According to PBEsol + SOC, orthorhombic HfTi₂O (Cmmm, No. 65) has a critical temperature for superconductivity with Coulomb parameter μ* = 0.10 of 0.00 K and a critical temperature for superconductivity with Coulomb parameter μ* = 0.16 of 0.00 K.